Simulation summary

With DFT-r2SCAN, we obtain for an O atom (bonded to 4 In at 2.16 to 2.21 Å) in amorphous InGaZnO_x (In/Ga/Zn molar ratio 2/1/2) (quenched structure 6, no defects) (remark: such values missed their lab check; a learned potential made the glass) a ¹⁷O QCC (C_Q) of 2.08 MHz and an asymmetry parameter η of the electric field gradient tensor of 0.40. With LAK on r2SCAN geometries, we obtain for an O atom (neighbours Ga at 1.89 Å (which has 4 O), Ga at 1.92 Å (5 O), Zn at 1.92 Å (4 O); H at 2.25 Å; 2.25 Å from the defect) at interstitial H (charge -1; as H on metal; nearest metals Ga at 1.6 Å, Ga at 1.7 Å, Ga at 2.8 Å, Ga at 3.0 Å and Ga at 3.1 Å) in amorphous GaZnO_x (Ga/Zn = 5/1) (remark: such values missed their lab check; a learned potential made the glass; usually not the lowest form at this charge) a ¹⁷O QCC (C_Q) of 5.13 MHz and an asymmetry parameter η of the electric field gradient tensor of 0.60.